We ran r²SCAN+rVV10 on tetragonal bismuth(III) oxyiodide and found that its calculated Kane energy E$_P$ of the lowest direct interband transition is 0.00 eV and its calculated absorption onset relative to the band gap is 0.53 eV.

We ran r²SCAN+rVV10 on rhombohedral ordered In$_{0.25}$Al$_{0.75}$Se [R3m, No. 160] and found that its cell volume per atom is 26.1 A^3/atom.

We ran r²SCAN+rVV10 on monoclinic Tl$_4$SiS$_4$ [Cc, No. 9] and found that its net spin moment is 0.00 μB per atom.

When cubic dititanium carbide is calculated with PBEsol, Reuss's bound at 300 K, the Reuss-averaged bulk modulus at 300 K (PBEsol) is 144.2 GPa.